DFT results

RuMo3 [P21/m] (at 3 GPa) was studied in SCAN, where its electronic DOS in a window of about ±0.2 eV centered on the Fermi energy equals 0.819 states/eV per atom.
LaCoGeN [P4/nmm] was studied in vdW-DF3-opt2, where its electronic DOS in a window of about ±0.2 eV centered on the Fermi energy equals 0.500 states/eV per atom.
TiTe3 [P21/m] (+3% uniaxial strain along [100], other dimensions held) was studied in v2-sregTM, where its electronic DOS in a window of about ±0.2 eV centered on the Fermi energy equals 0.353 states/eV per atom.
Within DFT (PBEsol), BaPd₂AsSb [I4/mmm] (under +2.25% shear between [001] and [110]) is found to have an electronic DOS in a window of about ±0.2 eV centered on the Fermi energy of 0.462 states/eV per atom, a strain-induced change in total energy of 1.575 meV atom⁻¹ and a shear component of the stress tensor of 1.004 GPa.
TiFeNi2 [I4/mmm] (on the lattice of TiFePt2) was studied in optB86b-vdW (remark: doubtful), where its electronic DOS in a window of about ±0.2 eV centered on the Fermi energy equals 0.913 states/eV per atom, its mean Fermi velocity ⟨vF⟩ equals 2.775 10⁵ m/s, its electron spin polarization in an energy window around EF equals -54.11 % and its maximum atom-resolved spin moment equals 2.516 Bohr magnetons.
α-Ti [P6₃/mmc] was studied in DFT (LDA), where its electronic DOS in a window of about ±0.2 eV centered on the Fermi energy equals 1.139 states/eV per atom and its mean Fermi velocity ⟨vF⟩ equals 2.695 10⁵ m/s.
full-Heusler MnFe₂Si ((001) biaxial strain, ε∥ = +2%, ε⊥ = 0) was studied in hybrid DFT (HSE06), where its electronic DOS in a window of about ±0.2 eV centered on the Fermi energy equals 0.464 states/eV per atom, its electron spin polarization in an energy window around EF equals -36.20 % and its maximum atom-resolved spin moment equals 3.203 Bohr magnetons.
C16 Al₂Cu ((100) biaxial strain, ε∥ = +2.4%, ε⊥ = 0) was studied in DFT (r2SCAN), where its electronic DOS in a window of about ±0.2 eV centered on the Fermi energy equals 0.331 states/eV per atom, its strain-induced change in total energy equals 12.80 meV atom⁻¹ and its mean in-plane stress (negative in compression) equals 5.634 GPa.
Within hybrid DFT (HSE06), La₂Ir₃PdSi₄ [P4̄m2] is found to have an electronic DOS in a window of about ±0.2 eV centered on the Fermi energy of 0.488 states/eV per atom.
Ge₂SiC [R3̄m] was studied in MS0, where its electronic DOS in a window of about ±0.2 eV centered on the Fermi energy equals 0.157 states/eV per atom.
Within DFT (PBEsol), CrPd3 [I4/mmm] (-2.4% biaxial strain in the (001) plane, other dimensions held) is found to have an electronic DOS in a window of about ±0.2 eV centered on the Fermi energy of 1.171 states/eV per atom, an electron spin polarization in an energy window around EF of 58.33 %, a maximum atom-resolved spin moment of 2.466 Bohr magnetons, a MAE per atom (> 0 for easy axis) of -0.023 meV atom⁻¹, a uniaxial magnetocrystalline anisotropy constant Ku (positive for easy axis) of -0.269 MJ/m³ and an orbital magnetic moment of the most magnetic element of 0.025 Bohr magnetons.
MnFe2Al4 [R-3m] was studied in revTPSS (remark: not the ground state), where its electronic DOS in a window of about ±0.2 eV centered on the Fermi energy equals 0.350 states/eV per atom, its electron spin polarization in an energy window around EF equals -11.70 % and its maximum atom-resolved spin moment equals 2.889 Bohr magnetons.
Within SOGGA11, CuAgSn [R3̄m] is found to have an electronic DOS in a window of about ±0.2 eV centered on the Fermi energy of 0.337 states/eV per atom.
Within BEEF-vdW, URuSb₂ [P4/nmm] is found to have an electronic DOS in a window of about ±0.2 eV centered on the Fermi energy of 1.273 states/eV per atom, an electron spin polarization in an energy window around EF of 55.15 % and a maximum atom-resolved spin moment of 2.086 Bohr magnetons.
Fe₃CoPdIr [P3m1] was studied in MS-PBEl, where its electronic DOS in a window of about ±0.2 eV centered on the Fermi energy equals 0.929 states/eV per atom, its electron spin polarization in an energy window around EF equals -14.03 % and its maximum atom-resolved spin moment equals 2.897 Bohr magnetons.
Within DFT (LDA), CoNi2Li [P4/mmm] (on the lattice of CoNi2Zn) is found to have an electronic DOS in a window of about ±0.2 eV centered on the Fermi energy of 0.803 states/eV per atom, a mean Fermi velocity ⟨vF⟩ of 3.111 10⁵ m/s, an electron spin polarization in an energy window around EF of -57.21 % and a maximum atom-resolved spin moment of 1.568 Bohr magnetons.
Within DFT (PBEsol), CeSi [Pnma] (-0.8% [010] uniaxial strain) is found to have an electronic DOS in a window of about ±0.2 eV centered on the Fermi energy of 3.135 states/eV per atom, an electron spin polarization in an energy window around EF of 43.96 %, a maximum atom-resolved spin moment of 0.413 Bohr magnetons, a strain-induced change in total energy of 0.337 meV atom⁻¹ and a uniaxial stress σ (positive in tension) of -0.738 GPa.
AgCo₄Ni₃ [P3m1] was studied in BEEF-vdW, where its electronic DOS in a window of about ±0.2 eV centered on the Fermi energy equals 1.130 states/eV per atom, its electron spin polarization in an energy window around EF equals -71.86 % and its maximum atom-resolved spin moment equals 1.741 Bohr magnetons.
Within DFT (LDA), Mo₃CAs [Cmcm] (ε_biax = +1% in the (001) plane) is found to have an electronic DOS in a window of about ±0.2 eV centered on the Fermi energy of 0.767 states/eV per atom.
Within DFT (PBEsol), AgAl [P6/mmm] (with the lattice vectors of AgIn) (remark: doubtful) is found to have an electronic DOS in a window of about ±0.2 eV centered on the Fermi energy of 0.386 states/eV per atom.
Within DFT (r2SCAN), Ge₂PbC₂ [Ima2] is found to have an electronic DOS in a window of about ±0.2 eV centered on the Fermi energy of 0.326 states/eV per atom.
ordered Sn₀.₆₂₅Si₀.₃₇₅ [P4̄m2] was studied in DFT (PBEsol), where its electronic DOS in a window of about ±0.2 eV centered on the Fermi energy equals 0.141 states/eV per atom, its G_VRH equals 25.72 GPa, its VRH Young's modulus equals 66.79 GPa, its elastic stiffness constant C11 equals 85.88 GPa, its elastic stiffness constant C12 equals 41.73 GPa and its elastic stiffness constant C13 equals 41.22 GPa.
Within DFT (LDA), FeCoAl₂ [P4/mmm] is found to have an electronic DOS in a window of about ±0.2 eV centered on the Fermi energy of 0.813 states/eV per atom, a mean Fermi velocity ⟨vF⟩ of 2.863 10⁵ m/s, an electron spin polarization in an energy window around EF of -41.37 % and a maximum atom-resolved spin moment of 0.371 Bohr magnetons.
Rh₂Au [P3̄m1] was studied in AM05, where its electronic DOS in a window of about ±0.2 eV centered on the Fermi energy equals 1.366 states/eV per atom and its mean Fermi velocity ⟨vF⟩ equals 3.440 10⁵ m/s.
ZrPd [P4/nmm] (on the lattice of NbPd) was studied in SCAN, where its electronic DOS in a window of about ±0.2 eV centered on the Fermi energy equals 0.726 states/eV per atom.
IrNiPd₄ [Amm2] (ε_biax = +1.5% in the (001) plane) was studied in DFT (PBEsol), where its electronic DOS in a window of about ±0.2 eV centered on the Fermi energy equals 1.869 states/eV per atom, its electron spin polarization in an energy window around EF equals -31.62 %, its maximum atom-resolved spin moment equals 0.879 Bohr magnetons, its strain-induced change in total energy equals 6.512 meV atom⁻¹ and its mean in-plane stress (negative in compression) equals 5.029 GPa.
Within TPSS, ordered W₀.₅Mo₀.₅ [Cmm2] is found to have an electronic DOS in a window of about ±0.2 eV centered on the Fermi energy of 0.551 states/eV per atom.
Within DFT (r2SCAN), Cd₄Ag₅ [I4/mmm] is found to have an electronic DOS in a window of about ±0.2 eV centered on the Fermi energy of 0.268 states/eV per atom.
Within DFT (r2SCAN), Cs₂RbRhO₆ [Fm3̄m] is found to have an electronic DOS in a window of about ±0.2 eV centered on the Fermi energy of 1.245 states/eV per atom.
WPd₇ [Fm3̄m] was studied in OFR2, where its electronic DOS in a window of about ±0.2 eV centered on the Fermi energy equals 1.014 states/eV per atom.
Within DFT (r2SCAN), Mg₃La₃Pt₂Pd [P6̄2m] (ε_biax = +1% in the (0001) plane) is found to have an electronic DOS in a window of about ±0.2 eV centered on the Fermi energy of 0.724 states/eV per atom, a strain-induced change in total energy of 1.179 meV atom⁻¹ and a mean in-plane stress (negative in compression) of 0.721 GPa.
HfIr₅In₄ [P4/mmm] was studied in OFR2, where its electronic DOS in a window of about ±0.2 eV centered on the Fermi energy equals 0.294 states/eV per atom.